First-principles data

Task: estimate the r²SCAN+rVV10 result for P₃Re₂Ru (space group Pnma, No. 62).
Answer: ρ_calc 11.60 g/cm³, cohesion energy 5.99 eV atom⁻¹ and DOS at EF 0.469 per eV per atom

Q: What does DFT-r2SCAN give for CS₃Sc₄ (space group C2/m, No. 12)?
A: The ρ_calc is 3.61 g/cm³, the formation energy ΔEcp relative to the most competing phases is -7 meV per atom and the DOS at EF is 0.34 per eV per atom.

Task: estimate the r²SCAN+U result for Cu₂O₅V (space group Pnnm, No. 58).
Answer: ρ_calc 4.08 g/cm³

Q: What does r²SCAN+U give for CuMgFeO3 (space group P21/m)?
A: The average volume per atom is 10.7 Å³ per atom.

Q: What does r²SCAN+U give for FeLa₂O₆V (space group P2₁/c, No. 14)?
A: The shear modulus G is 82 GPa and the elastic modulus is 213 GPa.

Q: What does r²SCAN+U+rVV10 give for manganese(II) fluoride (space group Pbcn, No. 60)?
A: The formation energy is -2.94 eV atom⁻¹.
When MnF2 (P42/mnm) is measured, the formation enthalpy is -803 kJ/mol (298 K).

Q: What does r²SCANh give for chalcopyrite AgInS2 (space group I-42d)?
A: The magnetization M is 0.00 μB per atom.

Q: What does DFT-r2SCAN give for SrLaMo (space group P4/nmm) (remark: the magnetic order is undecided)?
A: The maximum on-site magnetic moment is 0.24 Bohr magnetons, the net magnetization is 0.01 T, the absolute spin polarisation at the Fermi level is 6 % and the lowest energy among non-FM spin configurations, referenced to FM is 0.0 meV per magnetic atom.